{"formula": "Cs2RbHgH5", "sg": "I4/mcm", "xc": "DFT (r2SCAN)", "shortest Hg–H distance [Å]": 1.80, "shortest Cs–H distance [Å]": 3.05, "shortest Rb–H distance [Å]": 3.13}
{"formula": "SnF4", "sg": "Cmmm", "xc": "r²SCAN+rVV10", "shortest Sn–F distance [Å]": 1.90}